ZnSn2O5 (space group Cmcm)
functional: r2SCAN meta-GGA
B0: 160 GPa